DFT results

| compound | symmetry | case | lab value | theory | result |
|---|---|---|---|---|---|
| In₄SSe₃ | P3m1, trigonal | - | - | PBE+D3 | calculated bandgap 0.43 eV |
| TiO2 | P3221 | on the lattice of GeO2 | TiO2 (TiO2(B)): band gap 3.0 eV (n-type) | TPSS | calculated bandgap 3.62 eV |
| As₃In₄P | P-43m, cubic | +1.6% uniaxial strain along [111], other dimensions held | - | HSE06 hybrid DFT | calculated smallest valence-to-conduction band gap at the same k-point 0.303 eV |
| AsCuMg₂P | P3m1, trigonal | - | - | DFT (PBE) | lowest optical phonon frequency at Γ (imaginary shown as negative) 109.7 cm⁻¹ |
| AsIn₂Sb | I2₁2₁2₁, orthorhombic | - | - | PET-OMat-S (machine-learned potential) | E_form -0.16 eV/atom |
| CdIn₈Pt | C222, orthorhombic | - | - | DFT (PBEsol) | ρ 8.287 g/cm3; mean distance to the closest neighbouring atom 2.776 Å; cell parameter a 6.718 Å; unit-cell parameter b 11.36 Å; length of lattice vector c 6.440 Å; average Pt-site bond length (8 nearest neighbors) 2.761 Å |
| Se₄SnZr | - | atomically thin sheet, -1.6% biaxial strain in its plane | - | DFT-LDA | mean distance to the closest neighbouring atom 2.658 Å; vertical distance between the top and bottom atoms 3.237 Å; shortest Sn nearest-neighbour distance 2.667 Å; first-shell Sn bond distance (max.) 2.745 Å |
| TaWN2 | P-6 | on the lattice of TaTiN2 | - | LAK | electronic DOS in a window of about ±0.4 eV centered on the Fermi energy 0.423 states/eV per atom |
| Mg₂O₆SiZr | Pmm2, orthorhombic | - | - | DFT-LDA | electron band mass 0.41 m_0 |
| GeN₂Zr | P4/mmm, tetragonal | - | - | PET-OMat-S (machine-learned potential) | incompressibility 179 GPa |
| As₂In₃Sb | I-4m2, tetragonal | - | - | PBE0 | calculated bandgap 0.75 eV |
| LiNaClBr | R3m | +1.5% biaxial strain in the (0001) plane | - | DFT (PBE) | total energy per atom referenced to zero strain 1.447 meV/atom; avg. in-plane stress (+ = tension) 0.684 GPa |